Calculated properties

Crystal & Symmetry & Functional & Calculated Eg [eV] \\
\hline
In5Ga3Te20 & #82 & DFT-HSE06 & 1.52 \\
SrCoN & #123 & DFT-HSE06 & 0.82 \\
CsSi8H & P21/m & DFT-HSE06 & 1.18 \\
Al2Ge3O9 & #8 & DFT-HSE06 & 4.33 \\